Simulation summary

According to rev-vdW-DF2, the dissociation of adsorbed N<sub>2</sub>H<sub>4</sub> into adsorbed NH<sub>2</sub>NH and H on Br-precovered Mo(321) (6.3 Br atoms per nm²) (1.11 nm² surface supercell) (remark: the barrier may be too high, as the path starts above the reactants' lowest state) has a transition-state N–H bond length for the bond being broken of 1.29 Å, a ν<sub>imag</sub> of the transition state (magnitude, slab frozen) of 1042 1/cm, a transition-state net Bader charge of the adsorbate of -0.26 e and a ΔE<sub>ZPE</sub>‡ for the forward reaction of -0.18 eV.